PBEsol on HSE06 geometries run on diamond cubic elemental silicon, substitutional Se (SeSi), charge +1, spin 1/2, about Td symmetry, nucleus: Si with 4 Si at 2.36 Å, 5.83 Å from the atom with the most spin, mean of 12 alike (remark: the isotropic part lacks core polarization) finished: isotropic ²⁹Si hyperfine parameter A_iso = -13.9 MHz, ²⁹Si anisotropic hyperfine parameter b (with A∥ = a + 2b) = -0.37 MHz
r2SCAN on HSE06 geometries run on 4H-carborundum [P6_3mc], substitutional Cr on the Si site (CrSi), 4H polytype, charge 0, spin 1, on the quasi-cubic site of Si, about C3v symmetry, nucleus: Si with 4 C at 1.88 to 1.89 Å, 3.07 Å from the atom with the most spin, mean of 9 alike (remark: the isotropic part lacks core polarization) finished: isotropic ²⁹Si hyperfine parameter A_iso = -17.0 MHz, ²⁹Si anisotropic hyperfine parameter b (with A∥ = a + 2b) = -1.14 MHz